Within r2SCAN meta-GGA, the (0001) surface of Li2CuGa2 in R-3m is found to have a surface energy γ of 0.52 J/m2.

tetragonal Hf4CdGa10Al in P4mm was studied in r²SCAN+rVV10, where its volumetric mass density equals 9.52 g/cc, its E_compound − E_competing phases equals 67 meV atom⁻¹, its cohesive energy Ec equals 4.25 eV/atom and its total DOS at the Fermi energy equals 0.23 per eV per atom.

a (11-20)-oriented rhombohedral ZnGaAsS surface in R3m (against: ZnS) was studied in band alignment (HSE06, as a correction to r²SCAN+rVV10), where its ΔEc vs cubic ZnS (HSE06) equals -0.14 eV, its HSE06 VBO for holes coming from cubic ZnS equals -1.25 eV and its lowest charge-carrier barrier from cubic-phase ZnS with the HSE06 hybrid functional equals -1.25 eV.

tetragonal BeSnP2 in I-42d was studied in r2SCAN meta-GGA, where its compression modulus equals 79 GPa.

a (310)-oriented tetragonal Y2MgCu2 surface in P4/mbm was studied in r2SCAN meta-GGA, where its surface energy γ equals 1.19 J/m2.

The (102) surface of CuHg2AlTe4 in I-42m was studied in r2SCAN meta-GGA, where its surface energy γ equals 0.27 J/m2.

Within HSE06+D3, orthorhombic disodium metasilicate in Cmc21 is found to have a net magnetization of 0.00 μB/atom.

monoclinic Th4GeSb3 in P2/c was studied in r2SCAN meta-GGA, where its ΔHf equals -1.08 eV/atom.

The (20-1) surface of Co3Sn4 in C2/m was studied in r2SCAN meta-GGA, where its r2SCAN-calculated fluorine adsorption energy ΔE_F equals -0.769 eV.

Within RPBE, the (11-20) surface of Pb2GeTeSe2 in P3m1 (remark: relaxed again to a volume 10% larger than its try's) is found to have a H adsorption energy (RPBE) of 0.76 eV.

hexagonal ordered Y5Ge1.5Si1.5 in P-62m was studied in r2SCAN meta-GGA, where its net magnetization equals 0.00 μB/atom.

Within r2SCAN meta-GGA, a (120)-oriented Ti3P-type La3Ge surface is found to have a surface energy γ of 0.80 J/m2.

a (211)-oriented tetragonal AgCuInAlTe4 surface in I-4 was studied in r²SCAN+rVV10 (remark: may be polar), where its surface energy γ equals 0.58 J/m2.

tetragonal MnRuSn4 in I422 was studied in r2SCAN meta-GGA (remark: the magnetic order is undecided), where its maximum atomic magnetic moment μ_max equals 3.50 Bohr magnetons, its magnetic polarization J equals 0.33 T, its absolute value of the spin polarization at EF equals 27 % and its energetic preference for ferromagnetism over the lowest-lying alternative ordering equals -2 meV per magnetic atom.

trigonal YHf2N3 in P-3m1 was studied in r2SCAN meta-GGA, where its shear modulus G equals 159 GPa and its elastic modulus equals 390 GPa.

hexagonal SrAgP in P63/mmc (temperature: 300, doping: 20) was studied in a constant relaxation time in r²SCAN with spin-orbit coupling, where its constant-relaxation-time thermoelectric power for 10²⁰ electrons/cm³ at 300 K equals -244 μV K⁻¹ and its thermopower at 300 K for hole doping of 10²⁰ cm⁻³ within the constant scattering time approximation equals 61 μV K⁻¹.

tetragonal Sc5ZrCu4 in P4/mmm was studied in r2SCAN meta-GGA (remark: the magnetic order is undecided), where its maximum atomic magnetic moment μ_max equals 0.25 Bohr magnetons, its magnetic polarization J equals 0.00 T, its absolute value of the spin polarization at EF equals 0.00 % and its energetic preference for ferromagnetism over the lowest-lying alternative ordering equals -2 meV per magnetic atom.

The neutral silver vacancy (VAg) in chalcopyrite silver gallium ditelluride (silver-rich environment) was studied in r2SCAN meta-GGA, where its formation energy E_f equals 0.46 eV.

Within r2SCAN meta-GGA, tetragonal PbMgCdO4 in P4122 is found to have a volumetric mass density of 7.22 g/cc, an E_compound − E_competing phases of -4 meV atom⁻¹ and a cohesive energy Ec of 4.08 eV/atom.

Within r2SCAN meta-GGA, orthorhombic PrNiRh in Imma (remark: 4f moments left out) is found to have a net magnetization of 0.00 μB/atom.

cubic In4GeS4 in Pa-3 was studied in HSE06 hybrid DFT, where its theoretical Eg^dir equals 2.02 eV and its theoretical Eg (with SOC) equals 1.97 eV.

Cs2SnAs2 in Ibam was studied in r²SCAN+rVV10, where its static relative permittivity εr screening a point charge equals 9.8.

Within HSEsol, monoclinic Hg7CdZn24Se32 in Cm is found to have a net magnetization of 0.00 μB/atom.

triclinic Ca5Ge3O11 in P-1 was studied in r²SCAN+rVV10, where its volumetric mass density equals 3.86 g/cc, its E_compound − E_competing phases equals 9 meV atom⁻¹ and its cohesive energy Ec equals 5.65 eV/atom.